Task: estimate the r2SCAN+rVV10 result for the barium thulium telluride BaTm2Te4 (space group Pnma).
Answer: nearest-neighbour Tm–Te distance 3.00 Å and nearest-neighbour Ba–Te distance 3.51 Å

Q: What does r2SCAN give for intermetallic Ta2FePd9 (space group P4/mmm)?
A: The nearest-neighbour Ta–Pd distance is 2.68 Å, the smallest palladium–palladium separation d_min is 2.75 Å and the nearest-neighbour Fe–Pd distance is 2.77 Å.

Task: estimate the r2SCAN result for the cobalt rhodium antimonide CoRhSb2 (space group Pnnm).
Answer: nearest-neighbour Co–Sb distance 2.62 Å and nearest-neighbour Rh–Sb distance 2.63 Å

Q: What does r2SCAN give for Ni2PtAl3 (space group P4/mmm)?
A: The nearest-neighbour Ni–Al distance is 2.48 Å and the nearest-neighbour Pt–Al distance is 2.64 Å.

Task: estimate the r2SCAN result for the strontium tin oxide Sr2SnO4 (space group Pbam).
Answer: nearest-neighbour Sn–O distance 2.02 Å and nearest-neighbour Sr–O distance 2.49 Å

Task: estimate the r2SCAN result for Cu2PdGe (space group Fmmm).
Answer: nearest-neighbour Cu–Ge distance 2.50 Å, nearest-neighbour Pd–Ge distance 2.55 Å and smallest copper–copper separation d_min 2.60 Å

Q: What does r2SCAN+rVV10 give for C8H8N8O7 (space group P-1)?
A: The smallest carbon–carbon separation d_min is 1.37 Å.

Task: estimate the r2SCAN result for intermetallic PrMg2Cu9 (space group P6_3/mmc).
Answer: smallest copper–copper separation d_min 2.44 Å, nearest-neighbour Mg–Cu distance 2.85 Å and nearest-neighbour Pr–Cu distance 2.90 Å